PBE+D3 predicts that the (010) surface of In2AlP2As (space group Cm) (6.2 Å film) has an electron affinity of 4.5 eV.
DFT-PBE gives the (110) B3 aluminium phosphide surface (7.8-Å-thick slab) an electron affinity of 4.3 eV.
DFT-PBE predicts that the (11-20) surface of K5Cl4Br (space group R-3m) (4.6 Å film) has an electron affinity of 1.6 eV.
HSE06@PBE predicts that the (100) ordered CdSe0.5S0.5 surface (space group Pmn21) (4.3-Å-thick slab) has an electron affinity of 3.6 eV.
DFT-r2SCAN gives the (11-20) ordered In0.4Ga0.4Al0.2P surface (space group R3m) (7.9-Å-thick slab) an electron affinity of 4.0 eV.
DFT-PBE predicts that the (11-20) surface of SnGe2SeTe2 (space group P3m1) (4.2 Å film) has an electron affinity of 3.9 eV.
DFT (LDA) gives a sheet of α-PbO (space group P4/nmm) (3 layers) an electron affinity of 2.8 eV.
DFT-PBE gives the (010) MoO6TiZn surface (space group Cm) (3.7-Å-thick slab) an electron affinity of 4.5 eV.
DFT-r2SCAN predicts that the (110) zinc-blende Sn0.5Ge0.5 surface (H-terminated 6.5 Å slab) has an electron affinity of 3.5 eV.
revPBE gives the (001) rutile hafnia surface (4.8-Å-thick slab) an electron affinity of 1.7 eV. Experiment gives HfO2 (phase not stated) an electron affinity of 2.7 eV.
DFT-PBE gives the (100) surface of matlockite-type BaFCl (space group P4/nmm) (8.9 Å film) an electron affinity of 1.3 eV.
PBE0@PBE gives the (110) ordered In0.5Al0.5N surface (space group I-42d) (10.0-Å-thick slab) an electron affinity of 3.7 eV.
DFT (LDA) predicts that the (100) ordered Ge0.2Si0.8 surface (space group C2/m) (H-terminated 16.9 Å slab) has an electron affinity of 3.8 eV.
DFT-PBEsol gives the (010) ordered Ge0.5Si0.5O2 surface (space group P21212) (4.7-Å-thick slab) an electron affinity of 4.0 eV.
PBE+D3(BJ) gives a two-dimensional structure of alpha-stannous oxide (layer count 2) an electron affinity of 3.5 eV. Experiment gives SnO (P4/nmm) an electron affinity of 3.8 eV (printed film about 4 nm thick, UPS).
RPBE gives the (11-20) AlGaNP surface (space group P3m1) (3.5-Å-thick slab) an electron affinity of 3.0 eV.